Compound & Symmetry & System & Theory & Remark & Result \\
\hline
BiSF & P3m1, #156 & - & rev-vdW-DF2 & - & electron effective mass m* 0.43 m₀ \\
CuAsTe3 & Cmc21, #36 & - & PBEsol & - & V/N 27.3 Å3/atom \\
Cs2Sn2STe2 & C2/m & - & AK13 & - & electron effective mass m* 0.76 m₀ \\
NiLu2S4 & Fd-3m & - & PET-OMat-S (machine-learned potential) & not the ground state & aggregate compressional wave velocity V_P 3.816 km/s; polycrystalline transverse sound velocity 1.641 km/s; elastic-constant Debye temperature T_D 196.8 K \\
FeCoNi4 & Pmmm, #47 & - & MACE-MPA-0 (machine-learned potential) & - & V/N 11.1 Å3/atom \\
NbTi4N5 & I4/mmm, #139 & - & SevenNet-0 (machine-learned potential) & - & ΔH_f -1.61 eV per atom \\
ruthenium trioxide & R-3c, #167 & - & r2SCAN & - & mass per unit volume 5.662 g cm⁻³; average nearest-neighbor distance ⟨d_NN⟩ 1.879 Å; cell parameter a 4.849 Å; c-axis lattice parameter 12.88 Å; mean distance between the ruthenium site and the 6 closest atoms 1.879 Å \\
Mn2CoGa & P4/mmm & - & MS-B86bl & - & V/N 12.8 Å3/atom \\
Ruddlesden-Popper strontium orthostannate & I4/mmm, #139 & 3 GPa & vdW-DF-cx & - & electron effective mass m* 0.36 m₀ \\
rubidium perrhenate & I41/a, #88 & (100) plane strained biaxially by +3%, remaining dimensions unchanged & r2SCAN & - & ε_s 5.3 \\
SrPbPI & Pmm2, #25 & same cell size and shape as SrPbPBr & rVV10 & - & median of the optical transition energies 3.391 eV \\
LiZrCoPb & P4222 & - & PET-OMat-S (machine-learned potential) & - & highest Γ-point phonon frequency of the simulation cell 410.0 cm⁻¹; energy relative to the ordered F-43m structure 145.0 meV atom⁻¹ \\